At the HSE level, PbSi3CGe3 (space group Amm2) (+2.25% biaxial strain in the (010) plane) shows a lowest zone-centre optic mode frequency (negative when imaginary) of 54.55 cm^-1.
At the HSE level, Ti2ZrVGe2 (space group P-4m2) shows a lowest zone-centre optic mode frequency (negative when imaginary) of 115.1 cm^-1.